Calculated properties

Compound & Symmetry & Functional & Result \\
\hline
Y2W2O9 & P21/c & HSE06 hybrid DFT & theoretical least direct gap 4.69 eV; theoretical band gap with spin-orbit coupling 4.67 eV; theoretical least direct gap with spin-orbit coupling 4.67 eV \\
ZnAs & P-1 & r2SCAN meta-GGA & elastic constant (C44) 18.3 GPa; elastic constant (C55) 20.5 GPa; elastic constant (C66) 42.4 GPa; elastic constant (C14) 5.8 GPa; elastic constant (C15) 5.0 GPa; elastic constant (C16) 3.2 GPa \\
Sr2RhCu & R3m & r²SCAN+rVV10 & mean Bader basin volume (Sr) 34.8 Å³; mean Bader basin volume (Rh) 31.5 Å³; mean Bader basin volume (Cu) 21.2 Å³ \\
FeCo2AlC & P4/mmm & r2SCAN meta-GGA & field gradient Vzz (Fe) -5.07 ×10²¹ V/m²; field gradient's asymmetry (Fe) 0.06; field gradient Vzz (Co) 0.54 ×10²¹ V/m²; field gradient's asymmetry (Co) 0.94; quadrupole coupling size (Co) 5.51 MHz; highest NQR line (Co) 1.07 MHz \\